First-principles data

HSEsol run on BiMnSe₂Br (Pnma), (001) slab, thickness t = 12.7 Å (remark: not the ground state) finished: total magnetic moment per atom = 1.00 μ_B/atom
PBEsol run on ScTi4In5 (P4/mmm) (remark: doubtful) finished: total magnetic moment per atom = 0.05 μ_B/atom
HSE06 run on Cu₆Ni₄RuCo (Cm) (remark: doubtful) finished: total magnetic moment per atom = 0.55 μ_B/atom
PBEsol run on NiPdCo₃Fe₅ (P4mm) (remark: doubtful) finished: total magnetic moment per atom = 1.97 μ_B/atom
r²SCAN run on Ni₆PtFe₂ (C2/m) finished: total magnetic moment per atom = 1.18 μ_B/atom
HSE06+D3(BJ) run on MoLa₄SeS₂Te₈ (Cm) finished: total magnetic moment per atom = 0.08 μ_B/atom
r²SCAN run on Cu₂NiPd (R3̄m) finished: total magnetic moment per atom = 0.10 μ_B/atom
LDA run on ReCsCl₆ (R3̄), (112̄0) slab, thickness t = 14.0 Å finished: total magnetic moment per atom = 0.25 μ_B/atom